Computed values

Formula; System; Theory; Remark; Lower bound on log10(r_uptake on Cu(111) / r_uptake on SiOCH) at 250 °C; Upper bound for the uptake rate on Cu(111) relative to that on SiOCH, as log10, at 250 °C
bare Cu(111) versus methylated amorphous SiO2 (a model of SiOCH), with 2.8 Si-CH3 and 1.4 OH per nm²; "initial uptake of RuO4 after the inhibitor methanesulfonic acid (100 Pa; a layer with a one-molecule gap in each cell wherever it stays, which leaves SiOCH with none), precursor pressure of 10 Pa"; transition-state theory on optB88-vdW//r2SCAN+rVV10 (no better than guessing on published processes); "r2SCAN+rVV10 missed its lab check on sticking probabilities; first steps on ideal surfaces, not a film's selectivity; one patch of a glass that a learned potential made; the limits are for a further step that takes 1 s or no time; the slab may have a lower form; this approach missed its lab check on selectivity; uptake on Cu(111) is rough; uptake on SiOCH may be too low"; -2.2; 10.5